Computed values

## LuPd2Si(100) surface in Pnma, 3.6 Å thick
PBEsol results
calculated bandgap: 0.00 eV